1. ordered W₀.₅Mo₀.₅F₃ [P2/c, #13]: r2SCAN+U density 5.75 g/cm³
2. Mo₂O₁₁Ta₂ [R3̄m, #166]: r2SCAN+U density 5.12 g/cm³, energy above competing phases -3 meV/atom
3. AuF₅Li₂ [P1̄, #2]: r2SCAN density 4.88 g/cm³, energy above competing phases 76 meV/atom, cohesive energy 3.53 eV/atom
4. Bi₂HgNa₂Pt [I4̄2d, #122], spin-restricted: r2SCAN density 9.00 g/cm³, cohesive energy 2.45 eV/atom, states at Fermi level 0.39 per eV per atom
5. FeLi₂N [P6/mmm, #191]: r2SCAN density 3.15 g/cm³, energy above competing phases 58 meV/atom, cohesive energy 3.52 eV/atom, states at Fermi level 0.08 per eV per atom
6. B₂F₂O₃Pb [P6₃cm, #185]: r2SCAN+rVV10 density 6.39 g/cm³, energy above competing phases -22 meV/atom, cohesive energy 5.89 eV/atom
7. CsNa5Te3 [P-3m1]: r2SCAN+rVV10 density 3.29 g/cm³, energy above competing phases 55 meV/atom, cohesive energy 2.64 eV/atom
8. Cs₂Eu₂OTe₂ [I4/mmm, #139]: r2SCAN+rVV10 density 5.78 g/cm³, energy above competing phases 54 meV/atom, cohesive energy 3.97 eV/atom, states at Fermi level 0.05 per eV per atom
9. SbNH2Cl8 [C2]: r2SCAN+D4 density 2.56 g/cm³, energy above competing phases 131 meV/atom
10. Er₂Rh₃Zn [P3̄m1, #164]: PBEsol density 11.73 g/cm³, states at Fermi level 0.25 per eV per atom
11. CaGdCu2Ge2 [P-3m1]: r2SCAN density 6.45 g/cm³, cohesive energy 4.22 eV/atom, states at Fermi level 0.363 per eV per atom
12. antiperovskite CuMn₃N [Pm3̄m, #221]: PBE density 7.15 g/cm³, energy above competing phases 27 meV/atom, cohesive energy 4.25 eV/atom, states at Fermi level 0.89 per eV per atom
13. AuBiK [P6₃/mmc, #194]: r2SCAN density 7.22 g/cm³, energy above competing phases 63 meV/atom, cohesive energy 2.52 eV/atom, states at Fermi level 0.44 per eV per atom
14. Ga2SnBi2 [R-3m]: r2SCAN density 6.83 g/cm³, energy above competing phases 19 meV/atom, cohesive energy 2.70 eV/atom, states at Fermi level 0.12 per eV per atom
15. defect chalcopyrite CdGa₂Te₄: r2SCAN+rVV10 density 5.66 g/cm³, energy above competing phases -16 meV/atom, cohesive energy 2.93 eV/atom; vs experiment: density = 5.771 g/cm³ (thiogallate type, X-ray density)
16. PtSc₂Sn [P2₁/m, #11]: r2SCAN density 8.06 g/cm³, energy above competing phases -16 meV/atom, cohesive energy 5.29 eV/atom, states at Fermi level 0.19 per eV per atom
17. MnO₄Re [C2/m, #12]: r2SCAN+U density 7.57 g/cm³
18. Ag3BO3 [R32]: r2SCAN density 6.79 g/cm³, energy above competing phases 59 meV/atom, cohesive energy 4.28 eV/atom, states at Fermi level 0.14 per eV per atom
19. Cl₂Pd₂SSe [Cm, #8]: r2SCAN+rVV10 density 4.92 g/cm³, energy above competing phases 34 meV/atom, cohesive energy 3.40 eV/atom
20. LaZrSi [P4/nmm]: r2SCAN density 5.64 g/cm³, energy above competing phases 66 meV/atom, cohesive energy 5.41 eV/atom, states at Fermi level 0.80 per eV per atom
21. AgBaCuO₄ [C2/m, #12]: r2SCAN density 5.39 g/cm³, energy above competing phases 53 meV/atom, cohesive energy 4.09 eV/atom
22. Ag₂CsSe₂Tl [P4mm, #99]: r2SCAN+rVV10 density 7.01 g/cm³, energy above competing phases 15 meV/atom, cohesive energy 3.05 eV/atom
23. Cl₆Cu₂Pt [C2/m, #12]: r2SCAN+rVV10 density 4.38 g/cm³, energy above competing phases 26 meV/atom, cohesive energy 3.18 eV/atom
24. Mo₆Te₉Tl₅ [Pm, #6]: r2SCAN density 7.40 g/cm³, energy above competing phases 61 meV/atom, cohesive energy 3.52 eV/atom, states at Fermi level 0.06 per eV per atom